Simulation summary

| compound | symmetry | system | theory | energy relative to the unstrained cell [meV/atom] | mean in-plane stress, positive in tension [GPa] |
|---|---|---|---|---|---|
| Al$_{4}$SiGe$_{3}$P$_{4}$ | #8 | +1% biaxial strain in the (001) plane | DFT-PBEsol | 2.238 | 1.680 |